[DD-RSH-CAM] CsKIn2I4 in P2/m, neutral In vacancy (site 1 of 2), 32-atom cell (remark: doubtful: the k-mesh, or the interpolation on it, may be too coarse): theoretical widest gap in the density of states around EF = 2.973 eV
[HSE06] BaIrPtGa2 in P4/nmm, (100) surface, 8.7 Å film: density of states within about 0.2 eV of the Fermi energy = 0.342 states/eV per atom
[r²SCAN] InGa2AlS6 in C2/c, (001) surface, 6.2 Å thick film: VBM depth below vacuum = 6.63 eV
[HISS] Fe3RhCo2 in P4/mmm, (110) surface, 8.1 Å thick film: theoretical bandgap = 0.00 eV